Simulation summary

DFT-HSE06 run on interstitial O near the interface of SiO2 on Si(110), 4.8 Å into the amorphous SiO2 from interface 1, bonded to 2 Si at charge 0, bonded to 2 Si at charge -2 (remark: one site in one model; the defect moves or rebonds away from this site; not converged with the cell's size; its depth differs with its charge; this method missed its lab check) finished: trap energy E_T − E_V for the 0/-2 transition, referenced to the Si valence band = 0.08 eV, CTL (0/-2) depth below the Si CBM = 1.05 eV, defect level (0/-2) above E_V of a-SiO2 = 3.67 eV, E_c − E(0/-2), amorphous SiO2 = 3.80 eV
DFT-HSE06 run on interstitial H near the interface of HfSiO4 on Si(001), 0.1 Å into the amorphous HfSiO4 from interface 2, the lower (001) face of Si against HfSiO4, bonded to 2 Si at charge +1, bonded to 1 Si at charge -1 (remark: one site in one model; this method missed its lab check) finished: trap energy E_T − E_V for the +1/-1 transition, referenced to the Si valence band = 0.74 eV, CTL (+1/-1) depth below the Si CBM = 0.39 eV, defect level (+1/-1) above E_V of a-HfSiO4 = 4.07 eV, E_c − E(+1/-1), amorphous HfSiO4 = 1.83 eV
DFT-r2SCAN run on H interstitial close to the Si(001)/Si4O5N2 interface, 1.3 Å into Si from interface 1, 1 N bond(s) at q = +1, 1 Si bond(s) at q = -1 (remark: one site in one model; its depth differs with its charge; the same calculation in HSE06 missed its lab check) finished: trap energy E_T − E_V for the +1/-1 transition, referenced to the Si valence band = 0.72 eV
TASK run on H interstitial close to the Si(001)/HfO2 interface, 0.6 Å on the a-HfO2 side of interface 2, the lower (001) face of Si, +1 state bonded to 1 O, -1 state bonded to 1 Si (remark: one site in one model; the same calculation in HSE06 missed its lab check) finished: trap energy E_T − E_V for the +1/-1 transition, referenced to the Si valence band = 0.45 eV